| Crystal | Space group | Theory | Result | observed |
|---|---|---|---|---|
| monoclinic Br₅CeCsLi | C2/c, no. 15 | r2SCAN+U | principal component of the electric field gradient at the cesium site 7.02 ×10²¹ V/m²; EFG asymmetry parameter η at the Cs site 0.10; unsigned quadrupole coupling constant (QCC) of Cs 0.583 MHz; highest ν_NQR(Cs) 0.125 MHz; principal component of the electric field gradient at the lithium site -0.024 ×10²¹ V/m²; EFG asymmetry parameter η at the Li site 0.67 | - |
| monoclinic Cu₂In₂S₃Te | C2, no. 5 | r2SCAN | K/μ 2.58; longitudinal speed of sound 4.39 km/s; speed of sound (transverse waves) 2.22 km/s; Debye-averaged speed of sound 2.49 km/s; Debye temp. 259 K; minimum lattice contribution to the thermal conductivity 0.60 W/m·K | - |
| MnPaSbO6 | P-31c | r2SCAN+U | distance between the nearest antimony and oxygen atoms 2.00 angstrom; distance between the nearest protactinium and oxygen atoms 2.20 angstrom; distance between the nearest manganese and oxygen atoms 2.26 angstrom | - |
| post-perovskite iron(III) oxide | - | r2SCAN+U shifted to the HSE06 gap | refractive index along the a axis at 589 nm 3.01; refractive index n along [010] at λ = 589 nm 2.74; refractive index nc at 589 nm 2.72 | Fe2O3 (hematite, R-3c): refractive index 3.22 (at 589 nm, in the basal plane), refractive index 2.94 (single crystal, at 589 nm, along c, 298 K) |
| tetragonal CoNiPt₄ | P4/mmm, no. 123 | r2SCAN | density of states at the Fermi energy including spin-orbit interaction 0.82 per eV per atom; E_coh with spin-orbit coupling 5.08 eV atom⁻¹ | - |
| orthorhombic SbTi₂V | Ama2, no. 40 | r2SCAN | average Bader volume per Ti atom 12.8 Å³; average Bader volume per V atom 15.2 Å³; average Bader volume per Sb atom 26.9 Å³ | - |
| tetragonal GeLaPt | I4₁md, no. 109 | r2SCAN | electronic density of states at the Fermi level N(EF) 0.57 per eV per atom | - |
| tetragonal GaRu₂Sc | P4/mmm, no. 123 | r2SCAN | principal component of the electric field gradient at the scandium site -0.43 ×10²¹ V/m²; EFG asymmetry parameter η at the Sc site 0.00; unsigned quadrupole coupling constant (QCC) of Sc 2.31 MHz; highest ν_NQR(Sc) 0.495 MHz; principal component of the electric field gradient at the ruthenium site 0.62 ×10²¹ V/m²; EFG asymmetry parameter η at the Ru site 0.00 | - |
| monoclinic InLi₄O₆Sb | C2, no. 5 | r2SCAN | principal component of the electric field gradient at the indium site 4.55 ×10²¹ V/m²; EFG asymmetry parameter η at the In site 0.12; unsigned quadrupole coupling constant (QCC) of In 84.9 MHz; highest ν_NQR(In) 14.1 MHz; principal component of the electric field gradient at the antimony site -1.44 ×10²¹ V/m²; EFG asymmetry parameter η at the Sb site 0.84 | - |
| hexagonal CoIn₂Ti₆ | P-62m, no. 189 | r2SCAN | ħω_p 1.41 eV; rms band velocity at the Fermi level 1.09 ×10⁵ m/s; λ × ρ0 29.7 ×10⁻¹⁶ Ω m²; ωp,min 1.28 eV; Drude plasma energy (maximum over directions) 1.65 eV; best-axis ρλ 22.8 ×10⁻¹⁶ Ω m² | - |
| MnB2I8 | C2/m | r2SCAN+U+rVV10 shifted to the HSE06 gap | lowest photon energy with direct absorption coefficient α_dir ≥ 1 μm⁻¹ 3.49 eV; calculated absorption onset energy minus bandgap 0.37 eV; lowest photon energy with direct absorption coefficient α_dir ≥ 10 μm⁻¹ 4.12 eV; direct absorption coefficient at 589 nm 0.00 per μm; ideal solar cell efficiency for a 0.5 μm thick absorber with direct absorption only 1.2 % | - |
| Cs2CuPdCl6 | I4/mmm | r2SCAN+rVV10 | mean atomic volume 24.6 Å³ per atom | - |